alpha-quartz SiO$_2$, carbon at the silicon position complexed with phosphorus at the silicon position, lowest formation energy configuration for each q by r2SCAN (remark: not checked against measurements) → lowest principal value of the elastic dipole tensor for q = +1, E$_F$ = E$_{VBM}$ (positive = expansive) -9.6 eV, intermediate principal value of the elastic dipole tensor (positive = expansive) for charge state +1, Fermi level at the VBM -7.2 eV, largest eigenvalue of the defect force-dipole tensor at charge +1, with the Fermi level at the valence band edge (positive when the defect expands the lattice) 0.4 eV
monoclinic ZrO2 in P21/c, interstitial C, in the lowest form on its migration path by PBEsol (remark: not checked against measurements) → lowest principal value of the elastic dipole tensor for q = -2, E$_F$ = E$_{VBM}$ (positive = expansive) 6.8 eV, intermediate principal value of the elastic dipole tensor (positive = expansive) for charge state -2, Fermi level at the VBM 12.7 eV, largest eigenvalue of the defect force-dipole tensor at charge -2, with the Fermi level at the valence band edge (positive when the defect expands the lattice) 20.4 eV
C54 TiSi$_2$ in Fddd, helium interstitial, most stable configuration on the diffusion path by RPBE (remark: a rival form or path lies close; not checked against measurements) → minimum principal component of the elastic dipole tensor (positive = expansive) 7.6 eV, middle principal value of the elastic dipole tensor P$_{ij}$ (positive = expands the crystal) 9.9 eV, largest eigenvalue of the defect force-dipole tensor (positive when the defect expands the lattice) 12.3 eV
C in Fd-3m, Mg on C's site, in its lowest form at each charge by HSE06 → lowest principal elastic dipole moment at charge 0 (positive sign: defect expands the lattice) 28.1 eV, P$_2$ (q = 0), elastic dipole tensor eigenvalue with P$_1$ ≤ P$_2$ ≤ P$_3$ (positive for expansion) 29.3 eV, largest principal value of the elastic dipole tensor in charge state 0 (positive for lattice expansion) 35.9 eV
wurtzite AlN in P6$_3$mc, phosphorus at the nitrogen position complexed with a missing nitrogen atom, most stable configuration on the diffusion path by DD-r2SCAN (remark: a rival form or path lies close; not checked against measurements) → lowest principal value of the elastic dipole tensor for q = +1, E$_F$ = E$_{VBM}$ (positive = expansive) 16.3 eV, intermediate principal value of the elastic dipole tensor (positive = expansive) for charge state +1, Fermi level at the VBM 16.8 eV, largest eigenvalue of the defect force-dipole tensor at charge +1, with the Fermi level at the valence band edge (positive when the defect expands the lattice) 22.8 eV
beta-Ga$_2$O$_3$ in C2/m, nickel interstitial, most stable configuration on the diffusion path by r2SCAN (remark: a rival form or path lies close; the supercell may bias an open shell's anisotropy; not checked against measurements) → lowest principal value of the elastic dipole tensor for q = +1, E$_F$ = E$_{VBM}$ (positive = expansive) 6.7 eV, intermediate principal value of the elastic dipole tensor (positive = expansive) for charge state +1, Fermi level at the VBM 13.6 eV, largest eigenvalue of the defect force-dipole tensor at charge +1, with the Fermi level at the valence band edge (positive when the defect expands the lattice) 15.3 eV
alpha-BeO, carbon at the oxygen position complexed with a missing oxygen atom, most stable configuration on the diffusion path by HSE06 (remark: a rival form or path lies close; not checked against measurements) → lowest principal elastic dipole moment at charge 0 (positive sign: defect expands the lattice) 9.0 eV, P$_2$ (q = 0), elastic dipole tensor eigenvalue with P$_1$ ≤ P$_2$ ≤ P$_3$ (positive for expansion) 15.7 eV, largest principal value of the elastic dipole tensor in charge state 0 (positive for lattice expansion) 16.8 eV
rutile GeO$_2$ in P4$_2$/mnm, molybdenum at the germanium position, lowest formation energy configuration for each q by HSE06 (remark: not checked against measurements) → lowest principal value of the elastic dipole tensor for q = +2, E$_F$ = E$_{VBM}$ (positive = expansive) 4.1 eV, intermediate principal value of the elastic dipole tensor (positive = expansive) for charge state +2, Fermi level at the VBM 11.0 eV, largest eigenvalue of the defect force-dipole tensor at charge +2, with the Fermi level at the valence band edge (positive when the defect expands the lattice) 16.5 eV